Calculated properties

DFT (PBE) run on Zr₅SiN₈ (No. 166) (remark: doubtful) finished: m_h* (harmonic average over directions) = 0.608 m0
DFT (PBE) run on YScTa₂O₈ (No. 3) finished: m_h* (harmonic average over directions) = 2.019 m0
DFT (PBE) run on Ba4HfZrTi2O12 (Amm2), -1% biaxial strain in the (100) plane (remark: doubtful) finished: m_h* (harmonic average over directions) = 1.345 m0
DFT (PBEsol) run on Hf₂TiO₆ (No. 164) finished: m_h* (harmonic average over directions) = 0.696 m0
DFT (PBE) run on Cs₂Pb₂Br₃I₃ (No. 47), 2 GPa finished: m_h* (harmonic average over directions) = 0.079 m0
DFT (PBEsol) run on TiGeO₄ (No. 166), cell parameters taken from SnGeO₄ (remark: doubtful) finished: m_h* (harmonic average over directions) = 2.041 m0
DFT (PBEsol) run on Li₂Si₂O₅ (No. 37) (remark: doubtful) finished: m_h* (harmonic average over directions) = 3.863 m0
PBEsol+U run on Ag₃AuCl₄ (No. 215) finished: m_h* (harmonic average over directions) = 0.545 m0